Calculated properties

| crystal | symmetry | case | theory | remark | result |
|---|---|---|---|---|---|
| YRuSn₂ | - | (001)-cut slab, about 11 Å thick (on the ordered crystal's own axes) | GGA-PBEsol | - | calculated band gap 0.00 eV |
| MoW2ZrS6Te2 | Imm2 | - | r2SCAN+D3(BJ) | - | volume per atom 20.9 A^3/atom |
| Ca₂MnI₆ | - | neutral Mn_Ca in a sheet, 36-atom cell | HISS | - | E_vac − E_VBM 7.41 eV |
| hexagonal CsRbLa₂O₄ | No. 187 | Sr_La, 1 in 8 | GGA-PBEsol | - | net magnetic moment of the simulation cell (spin only) 1 μ_B; maximum local spin moment 0.122 μ_B |
| monoclinic As₂SO₂ | No. 5 | - | DFT-LDA | doubtful: it includes the strain energy of another functional's geometry | ΔH_mix relative to As₂O₃ (C2) and As₂S₃ (C2) 59.47 meV per atom |
| TaNb2VS10 | Pm | - | PET-MAD-S 1.6+D3(BJ) (machine-learned potential) | - | volume per atom 26.8 A^3/atom |
| monoclinic Ca₂LaNbO₆ | No. 7 | Se_O (site 6 of 6), 1 in 24 | SevenNet-l3i5 (machine-learned potential) | - | substitutional energy 3.92 eV |
| Cs2KMoBr3Cl3 | Fmm2 | - | DFT-LDA | - | conduction-band effective mass 1.77 m0 |
| orthorhombic Pb₄S₃Se | No. 42 | neutral S_Se, 32-atom cell, from the pure elements | r2SCAN meta-GGA | doubtful: it includes the strain energy of another functional's geometry | E_f -0.13 eV |
| tetragonal CeTeCl | No. 129 | (100) slab, 4.4 Å film | GGA-PBEsol | - | work function 4.35 eV |
| monoclinic Y₃Sc₂ | No. 15 | (001) slab, 12.4 Å film | HISS | - | calculated band gap 0.00 eV |
| monoclinic MnFe₆Co₇ | No. 10 | Ag_Fe (site 1 of 3), 16.7% Ag | TM | - | N(E) within ~0.4 eV of EF 0.775 states/eV per atom; spin polarization near EF -39.55 %; net magnetic moment of the simulation cell (spin only) 28.15 μ_B; maximum local spin moment 2.724 μ_B |
| orthorhombic MgCu₂SiS₂Se₂ | No. 42 | (110) slab, 13.8 Å film | r2SCAN meta-GGA | - | surface energy 0.71 J/m^2 |
| orthorhombic Sr₃Cu₂Ge₃ | No. 63 | - | PET-OMat-S (machine-learned potential) | - | lowest optical-branch frequency at the BZ center (negative for an imaginary mode) 44.56 cm⁻¹ |
| trigonal Au₂In₃ | No. 164 | - | SCAN+rVV10 | - | formation energy from the elements -0.28 eV atom⁻¹ |
| Mg₃Y₂Au₄ | - | (10-10)-cut slab, about 8 Å thick (on the ordered crystal's own axes) | HSE12 | - | N(E) within ~0.2 eV of EF 0.383 states/eV per atom |
| NbRu2Fe | P4/mmm | (110) surface, 6.6 Å film | HSE06 hybrid DFT | - | magnetic moment 1.14 μB per atom |
| cubic Sr₂TiTaO₆ | No. 225 | neutral V_Ti, 40-atom cell | GGA-PBEsol | - | N(E) within ~0.4 eV of EF 0.003 states/eV per atom |
| orthorhombic ZrPdGe | No. 62 | Al_Ge, 1 in 8 | OFR2 | - | substitutional energy 0.63 eV |
| rhombohedral K₅LiSb₂ | No. 166 | (10-10) slab, 5.1 Å film | r2SCAN+D3(BJ) | - | calculated smallest valence-to-conduction band gap at the same k-point 0.312 eV |
| triclinic LiFeO₃ | No. 1 | neutral V_O (site 6 of 6), 30-atom cell | r2SCAN+rVV10 | not the ground state | net magnetic moment of the simulation cell (spin only) 18 μ_B; maximum local spin moment 2.902 μ_B |
| monoclinic V₂CdCl₆ | No. 12 | Nb_V, 1 in 6 | GGA-PBEsol | not the ground state | maximum local spin moment 3.113 μ_B |
| MgTiZn2 | - | (110) film, about 9 Å thick, with Al for the outermost Mg | HISS | - | work function 4.51 eV |
| monoclinic Y₃Sc₂InN₆ | No. 12 | (100) slab, 5.0 Å film | TM | - | work function 3.07 eV |